Formula; Symmetry; System; Method; Remark; Result
InSiTe3; P-31m; +1.5% shear strain between [11-20] and [1-100]; r2SCAN+D3(BJ); -; "absorption edge at α = 10 μm⁻¹ 1.591 eV; R at 589 nm 37.46 %; real part of the complex refractive index at 589 nm 3.936; k at 589 nm 0.900; real part of the complex refractive index at 193 nm 1.359; k at 193 nm 2.605"
CTe14; R-3m, no. 166; -; HSE06+D3; -; "absorption edge at α = 10 μm⁻¹ 1.723 eV; R at 589 nm 33.98 %; real part of the complex refractive index at 589 nm 3.629; k at 589 nm 0.750; real part of the complex refractive index at 193 nm 1.870; k at 193 nm 1.010"
CaSbO3; R-3, no. 148; applied [11-20]–[0001] shear of +4.5%; HSE06 hybrid DFT; doubtful: the result may have an error that comes from the set-up or the analysis; absorption edge at α = 10 μm⁻¹ 3.164 eV
Na2CdGeS4; Pmn21, no. 31; -; DFT (PBEsol); -; "absorption edge at α = 10 μm⁻¹ 3.233 eV; R at 589 nm 18.31 %; real part of the complex refractive index at 589 nm 2.495; real part of the complex refractive index at 193 nm 2.103; k at 193 nm 1.547"